First-principles data

formula & symmetry & case & method & remark & result \\
\hline
Cs3RbSe2 & Ibam & - & PBEsol & doubtful & hole mass (harmonic mean over directions) 2.366 m_e \\
Ti8In & I4/mmm & - & r2SCAN & - & lattice constant a 8.941 Å; lattice constant c 3.991 Å; density 5.182 g/cm³; mean distance to the nearest neighbour 2.844 Å \\
Au2Sb3 & P63/mmc & lattice parameters set to Au2Bi3 values & LDA & - & density of states within about 0.2 eV of the Fermi level 0.520 states/eV per atom \\
AgCNS & C2/c & +1.5% uniaxial strain along [100] & evGW0@r²SCAN & - & theoretical smallest direct gap 4.221 eV \\
Ni7Cu2 & P-62m & - & PBEsol+SOC & - & magnetic moment 0.38 μB/atom \\
Hf4Ti2SiGe3 & Amm2 & uniaxial [100] strain of -1.2% & SOGGA & - & density of states within about 0.2 eV of the Fermi level 0.829 states/eV per atom; energy relative to the unstrained cell 1.334 meV/atom; uniaxial stress, positive in tension -1.982 GPa \\
Mo3Pd & Pm-3n & lattice parameters set to Nb3Pd values & SevenNet-0 (machine-learned potential) & - & shear modulus (Hill average) 22.91 GPa; Young's modulus (Hill average) 65.40 GPa; elastic constant C11 255.0 GPa; elastic constant C12 97.10 GPa; elastic constant C44 6.53 GPa; Poisson's ratio (Hill average) 0.427 \\
Ga4NP2As & Cm & - & PBEsol & - & volume 18.1 Å³/atom \\